Simulation summary

Compound, System, Functional, Remark, Result
"slab model of the monoclinic ZrO2 (001) surface (P21/c, free-standing, 6 cation layers)", with 1 × (3 O → 2 N) substitution on each surface per 27 Å² cell, HSE06 on r²SCAN+rVV10 geometries, this method missed its lab check; the k-mesh can miss a band edge, depth of the bulk valence band maximum below the average of the two surface vacuum levels 8.62 eV
free-standing (111) slab of polar orthorhombic (Pca21) Hf0.5Zr0.5O2 with 3 cation layers, "bare faces, alternately stacked Hf and Zr planes, polar direction parallel to c", r²SCAN+rVV10, not checked against measurements; the k-mesh can miss a band edge, ionization potential E_vac − E_VBM at the positively polarized surface 6.34 eV; ionization potential of the negatively polarized surface 7.22 eV; χ (P⁺ surface) 2.56 eV; electron affinity (negative polarization face) 3.43 eV; computed Eg (counting any surface states) 3.79 eV
a free-standing (100) film of 6 cation layers cut from non-polar orthorhombic (Pbcn) HfO2, "indexed on a 4.9 × 5.7 × 5.2 Å cell, with 1 × (O replaced by 2 F) on each face per 30 Å² cell", one-shot HSE06 on r²SCAN+rVV10 orbitals and geometries, this method missed its lab check; the k-mesh can miss a band edge, depth of the bulk valence band maximum below the average of the two surface vacuum levels 9.59 eV